Simulation summary

According to TM, the (001) surface plane of Fe₃Pt₂ [I4/mmm] (9.2 Å thick film) has a work function Φ of 4.46 eV.
At the HSE06 hybrid DFT level, the (100) surface plane of VAu₃ [P4/nmm] (7.8 Å thick film) shows a work function Φ of 4.60 eV.
According to MS-B86bl, a (0001) film of Ru₄Co (≈11-Å-thick layer, film plane {111} in the underlying cubic frame, outermost Ru exchanged for Ir) has a work function Φ of 5.26 eV.
At the HISS level, the (100) surface of Au2Ag [Pnma] (11.6 Å film) (remark: doubtful: the k-mesh, or the interpolation on it, may be too coarse) shows a work function Φ of 4.56 eV.
According to r2SCAN meta-GGA, the (100) surface of PtSnTe [Pca21] (6.5 Å film) has a work function Φ of 4.40 eV.
At the vdW-DF3-opt2 level, the (001) surface plane of SrPdIn [Pnma] (16.9 Å thick film) shows a work function Φ of 2.91 eV.
According to optB86b-vdW, the (110) surface plane of WPt₄ [I4/m] (4.4 Å thick film) has a work function Φ of 5.51 eV.
At the GGA-PBEsol level, the (101̄0) surface plane of Pd₅Sn [R32] (8.3 Å thick film) shows a work function Φ of 4.81 eV.
At the r2SCAN meta-GGA level, the (101) surface plane of Zr₄TiZn [P4/mmm] (12.0 Å thick film) shows a work function Φ of 3.36 eV.
At the rev-vdW-DF2 level, the (110) surface plane of YAg₈ [I4/mmm] (18.6 Å thick film) shows a work function Φ of 4.48 eV.
At the HSE06 hybrid DFT level, the (110) surface plane of Mg₃ZrPt₂ [Pmc2₁] (7.4 Å thick film) shows a work function Φ of 3.66 eV.
According to GGA-PBEsol, the (100) surface plane of RhCo₅Ni₂ [Pmmn] (4.0 Å thick film) has a work function Φ of 5.12 eV.
At the GGA-PBEsol level, the (110) surface plane of PdNi₂Sn₄ [C2/m] (7.8 Å thick film) shows a work function Φ of 4.55 eV.
At the SCAN+rVV10 level, the (001) surface plane of CaNi₄Si₂ [P4₂/mnm] (5.4 Å thick film) shows a work function Φ of 3.93 eV.
According to GGA-PBEsol, the (110) surface plane of Ti₂CoGa [P4/mmm] (5.9 Å thick film) has a work function Φ of 4.17 eV.
At the GGA-PBEsol level, the (0001) surface plane of Fe₄Co₃ [R3̄m] (5.7 Å thick film) shows a work function Φ of 4.14 eV.
According to EV93, the (112̄0) surface plane of LaScNi₂Si₂ [P3̄m1] (6.2 Å thick film) has a work function Φ of 3.31 eV.
At the DFT-LDA level, the (100) surface plane of LaGaAl₃ [I4mm] (10.6 Å thick film) shows a work function Φ of 3.91 eV.
At the HSE06 hybrid DFT level, the (100) surface plane of CoAu₃Cu₂Sn₆ [C2/m] (19.4 Å thick film) shows a work function Φ of 4.68 eV.
According to GGA-PBEsol, the (110) surface plane of PdAu₂Sn₂Sb₂ [C2/m] (11.8 Å thick film) has a work function Φ of 4.46 eV.
According to HSE06 hybrid DFT, the (110) surface plane of Ta₅Ru [P4/mmm] (11.3 Å thick film) has a work function Φ of 4.73 eV.
At the HSE06 hybrid DFT level, the (110) surface plane of Ca₃Zn₂Ge₄ [C2/m] (11.7 Å thick film) shows a work function Φ of 3.28 eV.
According to SOGGA, the (101) surface of La4YGa5 [P4/mmm] (14.4 Å film) has a work function Φ of 3.21 eV.
At the r2SCAN meta-GGA level, the (101) surface plane of ZrV₂Ga₄ [I4/mmm] (4.0 Å thick film) shows a work function Φ of 4.66 eV.
At the HSE06 hybrid DFT level, the (110) surface plane of LaYNiCu [F4̄3m] (4.9 Å thick film) shows a work function Φ of 2.65 eV.
At the HSE06 hybrid DFT level, the (100) surface plane of CaAlSi [I4₁md] (12.6 Å thick film) shows a work function Φ of 3.69 eV.
According to AM05, the (0001) surface plane of RhPt₄ [R3̄m] (11.2 Å thick film) has a work function Φ of 5.72 eV.
According to r2SCAN meta-GGA, the (101̄0) surface plane of Hf₃Co₂Zn₃ [P6̄2m] (5.8 Å thick film) has a work function Φ of 3.79 eV.
At the r2SCAN meta-GGA level, the (010) surface plane of MnFe₃Co₂ [Cmmm] (11.9 Å thick film) shows a work function Φ of 4.76 eV.
According to r2SCAN meta-GGA, the (101̄0) surface plane of TiPdIn [P6̄2m] (17.6 Å thick film) (remark: doubtful) has a work function Φ of 4.33 eV.
At the HSE06 hybrid DFT level, the (001) surface plane of CmAs [Fm3̄m] (5.8 Å thick film) shows a work function Φ of 3.42 eV.
At the r²SCAN+SOC level, the (010) surface of ZrTiPt2Si2 [Pmc21] (7.4 Å film) shows a work function Φ of 3.92 eV.